{"compound": "BaSrPtCl (barium strontium platinum chloride)", "space_group": "P21/m, monoclinic", "method": "HSE", "computed bandgap [eV]": 0.0}
{"compound": "D019 Fe3Sn", "method": "GGA-PBEsol", "electronic DOS in a window of about ±0.2 eV centered on the Fermi energy [states/eV per atom]": 0.643, "spin polarisation in the vicinity of the Fermi level [%]": -8.09, "maximum atom-resolved spin moment [μB]": 2.240, "experimental value": "ordered moment = 2.27 μB (D0_19, for Fe, 77 K)"}
{"compound": "intermetallic Mg2Hf2Pd", "space_group": "I4/mmm, tetragonal", "method": "optB88-vdW", "ΔHf [eV atom⁻¹]": -0.2}
{"compound": "Sc2Zr2FeRuCo2", "space_group": "I4mm", "method": "r²SCAN", "electronic DOS in a window of about ±0.2 eV centered on the Fermi energy [states/eV per atom]": 0.371}